| Crystal | Symmetry | Case | Functional | Remark | Substitutional energy [eV] |
|---|---|---|---|---|---|
| Ga5AlN6 | R3, #146 | P_N (site 2 of 4), substitution level 1/24 | SevenNet-l3i5 (machine-learned potential) | - | 2.8 |
| α-tin(II) oxide | P4/nmm, #129 | Al_Sn, doped at 1 in 16, biaxially strained by -0.75% in the (001) plane | vdW-DF-C09 | doubtful: it includes the strain energy of another functional's geometry | -1.4 |
| Li5NCl2 | R-3m, #166 | Si_N, substitution level 1/4 | SCAN | doubtful: it includes the strain energy of another functional's geometry | 3.9 |
| ordered Sr0.5Ca0.5TiO3 | I-42m, #121 | Ba_Sr, substitution level 1/4 | rSCAN | doubtful: it includes the strain energy of another functional's geometry | 0.6 |